ScCu5 (F-43m, cubic) by PBEsol => min. optical phonon freq. at Γ (imag. as negative) 92.20 1/cm
SrCaHg2Sn2 (P3m1) by HSE06 => min. optical phonon freq. at Γ (imag. as negative) 52.86 1/cm
CO2 (Cc) by r²SCAN => min. optical phonon freq. at Γ (imag. as negative) 135.0 1/cm, average ε_∞ 3.067, zero-frequency electronic refractive index (directional average) 1.751; vs measured: CO2 (solid, Pa-3): refractive index = 1.41 (at 589 nm)
Li2GeSe2Te (Imm2, orthorhombic), -1.5% isotropic strain within the (001) plane by r²SCAN => min. optical phonon freq. at Γ (imag. as negative) 54.82 1/cm, average ε_∞ 5.789, zero-frequency electronic refractive index (directional average) 2.406
Zr8AlIn (P4/m, tetragonal) by HSE06 => min. optical phonon freq. at Γ (imag. as negative) 97.99 1/cm
Ru2NiAl3 (Cmmm, orthorhombic) by SevenNet-l3i5 (machine-learned potential) => min. optical phonon freq. at Γ (imag. as negative) 101.5 1/cm
Au2AgZn (Fm-3m), at 16 GPa by r²SCAN => min. optical phonon freq. at Γ (imag. as negative) 112.2 1/cm
Ba2GaO3Br (P4/nmm), on the lattice of Ba2InO3Br by r²SCAN+D3(BJ) => min. optical phonon freq. at Γ (imag. as negative) -174.4 1/cm, average ε_∞ 4.149, zero-frequency electronic refractive index (directional average) 2.037, birefringence Δn (n_e − n_o) -0.092